| compound | theory | d(Se-S) to the leaving ligand in the reactant [Å] | total Wiberg-Mayer bond order to the leaving ligand | reciprocal of the compliance constant of the bond that breaks [N/m] | Q$_{Bader}$(L), L = leaving ligand, reactant geometry [e] | non-ZPE-corrected dissociation energy to fragments in their unrelaxed geometries [kJ/mol] |
|---|---|---|---|---|---|---|
| gas-phase reaction SeCl(SMe) → SeCl + SMe | PBE0-D3(BJ) | 2.130 | 1.13 | 252 | -0.03 | 268 |